crystal, space group, method, result
MgAu4Zn2Sn, R-3m, r2SCAN, mean Mg Bader volume 5.5 Å³; mean Au Bader volume 23.3 Å³; mean Zn Bader volume 12.9 Å³; mean Sn Bader volume 20.1 Å³
Ru5Rh4, I4/mmm, r2SCAN, mean Ru Bader volume 13.4 Å³; mean Rh Bader volume 13.9 Å³